Calculated properties

WS$_2$ grown at 700 °C (anion share 0.1) with Ta at a doping level of 10^18.7 cm⁻³ was studied in VASP (PBEsol with hybrid band edges) (remark: in holes, at the solubility limit), where its log₁₀(doping limit/cm⁻³) equals 19.70.
MoTe$_2$ grown at 650 °C (anion share 0.3) with Sb at a doping level of 10^18.4 cm⁻³ was studied in VASP (PBEsol) (remark: in holes, at the solubility limit), where its log₁₀(doping limit/cm⁻³) equals 18.45.
Within HSE (33% exact exchange) defect energies in mass action, SnSe grown at 700 °C (anion share 1) with Na at a doping level of 10^19.95 cm⁻³ (remark: in holes, at the solubility limit) is found to have a log₁₀(doping limit/cm⁻³) of 20.15.
Within our DFT code (r²SCAN), Si with 5% Ge, doped with 10^19.55 cm⁻³ Ga, grown at 575 °C (remark: in holes, at the solubility limit) is found to have a log₁₀(doping limit/cm⁻³) of 19.42.